low-density a-InGaZnO4 (ρ = 4.75 g/cm³), defect-free; LAK on r²SCAN geometries (remark: such values missed their lab check; a learned potential made the glass); average magnitude of the ¹⁷O quadrupole coupling constant C_Q (mean of 8 melt-quenched structures): 3.96 MHz; average absolute oxygen-17 quadrupole coupling constant C_Q (smallest of 8 quenched samples): 3.67 MHz; mean absolute C_Q(¹⁷O), max. of 8 quenched samples: 4.12 MHz; scatter (1σ) of the mean size of the quadrupole coupling C_Q of ¹⁷O (over 8 quenched samples): 0.13 MHz; mean size of the quadrupole coupling C_Q of ⁶⁷Zn (mean over 8 quenched samples): 28.1 MHz; mean size of the quadrupole coupling C_Q of ⁶⁷Zn (lowest of 8 quenched samples): 24.4 MHz